Calculated properties

With r2SCAN + dilute-defect thermodynamics, we obtain for interstitial Pt in Pt2Si (space group I4/mmm) (remark: not checked against measurements; may depend on the cell's size) an effective E_f of the defect in stoichiometric material at low T of 2.92 eV.
Calculations on interstitial Si in CaSi2 (space group R-3m) with r2SCAN + dilute-defect thermodynamics (remark: not checked against measurements) yield an effective E_f of the defect in stoichiometric material at low T of 2.43 eV.
With r2SCAN + dilute-defect thermodynamics, we obtain for the aluminum vacancy (VAl) in Al3Pd2 (space group P-3m1) (Al site, Wyckoff position 2d) (remark: not checked against measurements) an effective E_f of the defect in stoichiometric material at low T of 2.27 eV.
With PBEsol + dilute-defect thermodynamics, we obtain for Al vacancy in Al2Ti (space group Cmmm) (the 4j Al site, with the a axis shorter than b) (remark: not checked against measurements) an effective E_f of the defect in stoichiometric material at low T of 2.28 eV.
Calculations on a native niobium interstitial (Nb_i) in niobium trialuminide (Al3Nb) (space group I4/mmm) (D0_22 phase, one Al displaced off-site) with PBEsol + dilute-defect thermodynamics (remark: not checked against measurements; may not be converged with the cell's size) yield an effective E_f of the defect in stoichiometric material at low T of 6.18 eV.
Calculations on antisite aluminum on the yttrium sublattice (AlY) in Al2Y (space group Fd-3m) with PBEsol + dilute-defect thermodynamics (remark: not checked against measurements) yield an effective E_f of the defect in stoichiometric material at low T of 1.72 eV.
With r2SCAN + dilute-defect thermodynamics, we obtain for antisite molybdenum on the aluminum sublattice (MoAl) in AlMo3 (space group Pm-3n) (remark: not checked against measurements) an effective E_f of the defect in stoichiometric material at low T of 1.38 eV.
With PBEsol + dilute-defect thermodynamics, we obtain for antisite tantalum on the silicon sublattice (TaSi) in tantalum disilicide (TaSi2) (space group P6222) (remark: not checked against measurements) an effective E_f of the defect in stoichiometric material at low T of 3.14 eV.
With PBEsol + dilute-defect thermodynamics, we obtain for the silicon vacancy (VSi) in titanium disilicide (TiSi2) (space group Cmcm) (4c silicon site, first neighbor another silicon atom 2.51 Å away) (remark: not checked against measurements) an effective E_f of the defect in stoichiometric material at low T of 1.19 eV.
Calculations on a native silicon interstitial (Si_i) in platinum silicide (PtSi) (space group Pnma) with RPBE + dilute-defect thermodynamics (remark: not checked against measurements; the crystal distorts easily, so it may depend on the cell; a host atom left its site as it relaxed) yield an effective E_f of the defect in stoichiometric material at low T of 3.92 eV.
Calculations on the lutetium vacancy (VLu) in lutetium monosilicide (LuSi) (space group Cmcm) with PBEsol + dilute-defect thermodynamics (remark: not checked against measurements) yield an effective E_f of the defect in stoichiometric material at low T of 2.26 eV.
With PBEsol + dilute-defect thermodynamics, we obtain for a native vanadium interstitial in vanadium disilicide (VSi2) (space group P6222) (remark: not checked against measurements; a host atom left its site as it relaxed; may not be converged with the cell's size) an effective E_f of the defect in stoichiometric material at low T of 5.76 eV.
Calculations on a native niobium interstitial (Nb_i) in niobium disilicide (NbSi2) (space group P6222) with RPBE + dilute-defect thermodynamics (remark: not checked against measurements) yield an effective E_f of the defect in stoichiometric material at low T of 5.70 eV.
With PBEsol + dilute-defect thermodynamics, we obtain for antisite aluminum on the molybdenum sublattice (AlMo) in Al5Mo (space group R-3c) (remark: not checked against measurements) an effective E_f of the defect in stoichiometric material at low T of 0.93 eV.
Calculations on a native aluminum interstitial (Al_i) in platinum dialuminide (PtAl2) (space group Fm-3m) with PBEsol + dilute-defect thermodynamics (remark: not checked against measurements) yield an effective E_f of the defect in stoichiometric material at low T of 0.40 eV.
Calculations on the rhenium vacancy (VRe) in Al6Re (space group Cmcm) with r2SCAN + dilute-defect thermodynamics (remark: not checked against measurements) yield an effective E_f of the defect in stoichiometric material at low T of 1.23 eV.
With RPBE + dilute-defect thermodynamics, we obtain for the ruthenium vacancy (VRu) in Ru2Si (space group Pnma) (Ru 4c site with nearest-neighbor Si at 2.45 Å) (remark: not checked against measurements) an effective E_f of the defect in stoichiometric material at low T of 1.57 eV.
Calculations on the aluminum vacancy (VAl) in Al3Ru2 (space group I4/mmm) (Wyckoff position 4e (Al)) with PBEsol + dilute-defect thermodynamics (remark: not checked against measurements) yield an effective E_f of the defect in stoichiometric material at low T of 2.25 eV.
Calculations on Sc on Si's site in ScSi (space group Cmcm) with r2SCAN + dilute-defect thermodynamics (remark: not checked against measurements) yield an effective E_f of the defect in stoichiometric material at low T of 4.20 eV.
Calculations on the osmium vacancy (VOs) in Al3Os2 (space group I4/mmm) with r2SCAN + dilute-defect thermodynamics (remark: not checked against measurements) yield an effective E_f of the defect in stoichiometric material at low T of 1.82 eV.
With RPBE + dilute-defect thermodynamics, we obtain for the aluminum vacancy (VAl) in Al8Mo3 (space group C2/m) (the 4i Al position whose shortest interatomic distance is 2.55 Å, to Mo, lattice parameter β = 101°) (remark: not checked against measurements) an effective E_f of the defect in stoichiometric material at low T of 1.74 eV.
Calculations on a native silicon interstitial (Si_i) in palladium monosilicide (PdSi) (space group Pnma) (displacing one Pd atom from its lattice site) with RPBE + dilute-defect thermodynamics (remark: not checked against measurements) yield an effective E_f of the defect in stoichiometric material at low T of 2.22 eV.
Calculations on a native lutetium interstitial (Lu_i) in Al3Lu (space group Pm-3m) (displacing one Al atom from its lattice site) with RPBE + dilute-defect thermodynamics (remark: not checked against measurements) yield an effective E_f of the defect in stoichiometric material at low T of 3.32 eV.
Calculations on off-center Ca_Al in Al4Ca (space group I4/mmm) (Wyckoff position 4e (Al)) with RPBE + dilute-defect thermodynamics (remark: not checked against measurements; may depend on the cell's size) yield an effective E_f of the defect in stoichiometric material at low T of 3.18 eV.